First-principles data

[WC] Re3 Ta1 Ti1 (Fmm2, #42), external pressure of 20 GPa: DOS within ~0.2 eV of E_F = 0.604 states/eV per atom
[r²SCAN+SOC] Cr3 Sn1 (Pm3̄n, #223): DOS within ~0.2 eV of E_F = 0.934 states/eV per atom
[SG4] Al1 Y1 Zn1 (P6₃/mmc, #194), -1.2% (0001) biaxial strain (remark: doubtful: the average over energy may be far from the value at the Fermi level itself, and can even change the other way): DOS within ~0.2 eV of E_F = 0.575 states/eV per atom
[LDA (VWN)] Ga1 Mg4 Zn1 (P4/mmm, #123), uniaxial strain ε = +3% along [100]: DOS within ~0.2 eV of E_F = 0.381 states/eV per atom